Simulation summary

Calculations on Cu2CdGeS4 (I-42m) with r²SCAN yield a constant-volume specific heat capacity at 298 K of 0.412 J/(g K).
With r²SCAN, we obtain for VIrGe (F-43m) a constant-volume specific heat capacity at 298 K of 0.217 J/(g K).